DFT results

crystal & symmetry & system & theory & remark & enthalpy of formation [eV/atom] \\
\hline
FeCoPd3 & No. 160 & - & PBEsol & - & 0.03 \\
CoVS3 & No. 11 & - & MACE-MPA-0 (machine-learned potential) & - & -0.67 \\
ZrIr2Si & No. 63 & - & r2SCAN & - & -1.02 \\
BaSrMg2P2H2 & P3m1 & 1 + 1 superlattice & HSE06 & - & -0.88 \\
chalcopyrite MgSiSb2 & - & - & r2SCAN & - & -0.12 \\
Hg5ZnSeSTe4 & No. 156 & 2 + 2 superlattice & vdW-DF3-opt2 & - & -0.14 \\
ReSTe & F-43m & - & HSE06 & doubtful: it includes the strain energy of another functional's geometry & -0.46 \\
WPtRhCo & No. 40 & 1 + 1 superlattice & PBEsol & - & -0.22 \\